Simulation summary

According to r²SCAN ΔSCF on r²SCAN+rVV10 geometries, a surface Ir atom (bonded to 9 Ir, and to C of the adsorbate; 0.2 Å above the adsorbate-free surface's top heavy atom; one of 2 alike) beside intact adsorbed benzotriazole on pristine Ir(111) (0.98 nm⁻² coverage) (remark: its lab check passed, but had no case like this) has an Ir 4f7/2 core-level binding energy (CLBE, Fermi-level reference, aligned to one measured peak) of 60.41 eV, a ΔBE(Ir 4f7/2) vs. the substrate peak of -0.40 eV, an initial-state part of BE(Ir 4f7/2) − BE(substrate Ir 4f7/2) of -0.50 eV and a final-state (screening) contribution to the Ir 4f7/2 binding energy shift from the substrate line of 0.10 eV.